Computed values

formula	symmetry	system	functional	remark	result
unsupported 6-cation-layer ZrO₂ (001) slab cleaved from the monoclinic P21/c phase	-	2×1, no adsorbates, 2 Sc_Zr + 1 V_O / 54 Å², dopants in the outermost cation layer	PBEsol on r²SCAN+rVV10 geometries	the same calculation in r2SCAN+rVV10 missed its lab check; the doped film is only metastable with the dopants in the middle; includes a rearrangement of a face with the dopants in the middle	Sc dopant segregation energy from the center of the film (negative favors segregation) -0.644 eV per Sc
m-ZrO₂	-	complex of Zr-site Ga and Zr-site Sc (GaZr–ScZr), charge -1, spin 1/2, about C1 symmetry, nucleus: O with 1 Ga at 2.11 Å, 1 Zr at 2.28 Å and 1 Sc at 2.29 Å, with the most spin	PBEsol on HSE06 geometries	this charge is never the stable one	isotropic hyperfine parameter a for ¹⁷O -24.8 MHz; anisotropic ¹⁷O hyperfine coupling constant b (A∥ = a + 2b) -95.9 MHz; ¹⁷O CQ -9.74 MHz; atomic spin population (Voronoi partitioning) 0.671 electrons
alpha-Al2O3	R-3c	Nb on Al's site, charge -1, spin 3/2, about C3 symmetry, nucleus: Al with 6 O at 1.84 to 2.01 Å, 3.52 Å from the atom with the most spin, mean of 3 alike	PBEsol on HSE06 geometries	-	quadrupole coupling constant CQ(²⁷Al) -6.87 MHz; atomic spin population (Voronoi partitioning) 0.006 electrons
amorphous Si3N4 with 4.3 F and 4.3 NH per nm²	-	etch step (*N)2SiF2 + F2(g) → (*N)SiF3 + *NF (F2 breaking the Si-N back bond; once the site has reacted with 1 HF), at the Si that starts bonded to F at 1.58, F at 1.58, N at 1.72 and N at 1.74 Å, whose 1.74 Å bond breaks, 1.16 nm² cell	HSE06-D3(BJ)//r²SCAN+rVV10	one patch of a glass that a learned potential made; one site of one small amorphous model; the surface is metastable, as it has a lower form	computed electronic gap of the starting thin slab model, counting surface states 5.05 eV; slab valence band maximum (VBM) including surface states, relative to vacuum, before reaction -6.97 eV; lowest unoccupied level of the slab relative to the vacuum level before reaction -1.92 eV
baddeleyite-type HfO₂	-	complex of O-site C and Hf-site Sc (CO–ScHf), charge +2, spin 1/2, on the O site with 3 Hf at a mean 2.08 Å, about C1 symmetry, nucleus: Hf with 6 O at 2.07 to 2.20 Å and 1 C at 2.29 Å, 2.29 Å from the atom with the most spin	PBEsol on HSE06 geometries	-	atomic spin population (Voronoi partitioning) 0.100 electrons
HF attack on a Ga(OH)₂(H₂O)-PH₂ cluster representing GaP with Ga–P bond rupture in aqueous medium	-	explicit solvation by 3 extra H2O, etchant conc. 1 M, alternate mechanism to the lowest found, via initial addition of the new ligand to the metal	DLPNO-CCSD(T)/CBS//B3LYP-D4 plus ωB97M-V/SMD solvation	this method missed its lab check; the metal has fewer neighbors than in many solids, so may react far more easily than its film; the metal may hold too few waters; ωB97M-V's barriers on metals are below measured ones	Δ‡G at 25 °C (greatest increase from the reactants or any preceding local minimum) 77.4 kJ/mol
the gas-phase protolysis Sn(CH3)3Cl + HCl → Sn(CH3)2Cl2 + CH4	-	-	CCSD(T)//ωB97X-D3(BJ)	-	ΔH_rxn at 298 K -107.8 kJ/mol
titanium at the coincidence-lattice interface of iridium (111) with the aluminum-terminated (0001) face of α-phase Al₂O₃	-	area per solute 0.77 nm², supercell with 3:1 surface cells, rotation angle 30°, in-plane strains in Al₂O₃ of -1.1% and -1.1%	r2SCAN meta-GGA	this method missed its lab check; an idealized interface, with no sites tried inside the Al2O3; the cell's two interfaces act on each other across the thin layer	change in ideal work of separation per segregant atom, Rice-Wang thermodynamic model, segregant on the Ir fracture surface (negative if embrittling) 0.07 eV; solute-induced change in work of separation, with the solute on the Ir side after fracture 0.01 J m⁻²
the aqueous cleavage of the Ge-O bond of Ge(GeH3)(OH)2-OGeH3 (a cluster model of germanium's native oxide) by HCl	-	3 further explicit waters, etchant at 1 mol/L, its parts already together, associative path	LC-ωPBE-D3(BJ)/SMD//B3LYP-D4	this method missed its lab check; the change with temperature is unreliable	log10 of the per-bond transition state theory rate in s⁻¹ at 80 °C with 1 M preformed etchant complex 8.4
Langmuir–Hinshelwood reaction of H₂O* with O* giving 2 OH* on Si/Ti-terminated Ti₅Si₃(0001)	-	-	harmonic transition-state theory on r²SCAN+rVV10//rev-vdW-DF2	the same calculation in rev-vdW-DF2 missed its lab check on barriers; run without spin, with rev-vdW-DF2's change with spin added; the program warned about an electronic state; the barrier may be too low, as DFT didn't follow the whole path	log10 of the reverse rate constant in s⁻¹ at 300 °C, per site at unit coverages 2.4
clean InP(110) surface	-	surface P atom (bonded to In, and to F and Cl of the adsorbate; 1.8 Å above the adsorbate-free surface's top heavy atom) beside reacted ClF3 (split into Cl (on In and P), 2 × F (on In) and F (on P)), coverage 0.68 × 10¹⁴ cm⁻²	r²SCAN ΔSCF on r²SCAN+rVV10 geometries	its lab check passed, but had no case like this; other products may be lower	initial-state term of ΔEB(P 2p3/2) relative to the substrate line 2.28 eV
gas-phase protolysis MnCp2 + HCl → MnCpCl + CpH	-	-	ωB97X-D3(BJ)	a ground state's spin is unsure	entropy change of the reaction at 298 K and 1 bar 17.0 J/(mol K); zero-point vibrational energy contribution to the heat of reaction 12.4 kJ/mol
cubic C	Fd3̄m, cubic	Ni at a substitutional site (NiC), charge -2, spin 1, about C3v symmetry, nucleus: C with 4 C at 1.48 to 1.55 Å, 2.63 Å from the atom with the most spin, mean of 3 alike	DD-PBE0 on HSE06 geometries	-	A_iso(¹³C) -5.76 MHz; dipolar part of the ¹³C hyperfine interaction, (A∥ − A_iso)/2 0.67 MHz; atomic spin population (Voronoi partitioning) -0.004 electrons
amorphous indium-gallium oxide (1:2 In:Ga)	-	O atom (bonded to 1 In and 2 Ga at 1.83 to 2.36 Å), defect-free quenched configuration #3	r²SCAN with semicore states	such values missed their lab check; a learned potential made the glass	nuclear quadrupole coupling constant C_Q of ¹⁷O 5.21 MHz
amorphous InGaZnO₄	-	O atom (bonded to 3 In; 3.06 Å from the defect) at interstitial H (charge -1; as H on metal; nearest metals In at 1.8 Å, In at 2.2 Å, Zn at 2.4 Å, Ga at 3.1 Å and Ga at 3.3 Å)	HSE06 on r²SCAN geometries	such values missed their lab check; a learned potential made the glass; usually not the lowest form at this charge; includes a lasting rearrangement of the glass	nuclear quadrupole coupling constant C_Q of ¹⁷O 5.16 MHz
C_i near SiO₂/4H-SiC on the polar (0001) and (0001̄) faces (model 3)	-	0.6 Å into the amorphous SiO2 from interface 2, the C face, (000-1), of 4H-SiC against SiO2, bonded to 1 C + 1 O at charge +2, bonded to 1 C + 1 H + 2 Si at charge -2	HSE06 hybrid DFT	one site in one model; one charge is only metastable; includes a wider rearrangement of the stack; the defect moves or rebonds away from this site; this method missed its lab check	E(-1/-2) − EV in terms of the 4H-SiC valence band edge 3.29 eV; ε(-1/-2) relative to the conduction band minimum of 4H-SiC, measured downward -0.15 eV; Et − Ev (-1/-2), a-SiO₂ 5.90 eV; EC − Et (-1/-2, a-SiO₂) 1.57 eV
superlattice of alternating rutile TiO₂ and GeO₂ layers in the (101) orientation	-	2/2 cation-layer stacking, stress-free	r²SCAN+rVV10	not checked against measurements	reaction energy for formation from 0.5 TiO₂ (rutile) + 0.5 GeO₂ (rutile) 61.7 meV per formula unit
the first transition state in the aqueous cleavage of the Si-O bond of SiF3-OSi(OH)3 (a cluster model of SiO2) by HF2⁻	-	6 further explicit waters, etchant at 1 mol/L, associative path; at this point: Si-F forms	B3LYP-D4/C-PCM	-	Si(central)–O(leaving) bond length 1.589 angstrom; imag. freq. (abs. value) 101 1/cm; Si-F distance (forming bond) 2.316 angstrom; entering group–reaction centre–leaving group angle 82 °
uncovered (0001) face of ruthenium	-	O atom (bonded to C, and to Ru of the surface; accepting an H bond from O) of intact adsorbed 2,2,6,6-tetramethyl-3,5-heptanedione (enol), coverage 0.63 × 10¹⁴ cm⁻²	PBEsol ΔSCF on r²SCAN+rVV10 geometries	not checked against measurements	core-level O 1s binding-energy shift (relative to O bonded to C in gaseous Hthd, after adding the adsorbate-free surface's work function) -1.17 eV
HF-induced Si–Si bond scission in the silicon model cluster SiF₃–SiH₂F in the aqueous phase	-	3 additional explicit water molecules, 1 M etchant, associative mechanism	DLPNO-CCSD(T)/CBS//B3LYP-D4 plus ωB97M-V/SMD solvation	this method missed its lab check; the change with temperature is unreliable	log10 k (Eyring, per bond, k in s⁻¹, 80 °C, 1 M etchant) -5.2
cubic AlAs	F4̄3m, cubic	recoiling Al atom, primary knock-on atom with 4 bonds to arsenic, 0 K simulation cell of 144 atoms, launched roughly 3° off [1̄1̄1̄] and 68° from head-on toward a bonded neighbor, launch line passing 2.1 Å from the arsenic atom 4.2 Å ahead	r²SCAN molecular dynamics	not checked against measurements	E_stored (relaxed defects, E_PKA = 9.09 eV) 5.43 eV; E_stored (relaxed defects, E_PKA = 9.95 eV) 5.43 eV
cubic Y2O3	Ia-3	Si on Y's site next to a vacancy of O, charge +2, spin 1/2, on the Y site with 6 O at a mean 2.28 Å, about C1 symmetry, nucleus: Y with 5 O at 2.19 to 2.41 Å, 4.08 Å from the atom with the most spin	r²SCAN on HSE06 geometries	hardly checked against measurements for such a metal; the orbital term is left out, and may be large; the isotropic part lacks core polarization	⁸⁹Y Fermi contact coupling a_iso -81.9 MHz; axial component b of the ⁸⁹Y hyperfine tensor (where A∥ = a + 2b) -5.76 MHz
GaN	-	complex of Ga-site Ge and Ga-site Li (GeGa–LiGa), charge -1, atom: Ge with 4 N at 1.82 to 1.90 Å, part of the defect	r²SCAN ΔSCF	such values missed their lab check	Ge 2p binding energy minus that of germanium substituting for gallium in charge state +1 -0.97 eV; Ge 2p initial-state CLS vs. Ge_Ga (q = +1) -0.98 eV; final-state relaxation contribution to the Ge 2p BE shift (reference: Ge on the Ga sublattice at charge +1) 0.01 eV
Ni adatom on Ni/Si-terminated δ-Ni2Si(011)	-	without reconstruction, thermodynamically most stable termination	GGA-PBEsol	the same calculation in r2SCAN missed its lab check on pure metals' adatoms; a lower path may exist; may depend on the cell's size; may not be converged with the cell's size; this ideal face wouldn't be stable in equilibrium	diffusion barrier Em along [100] 1.35 eV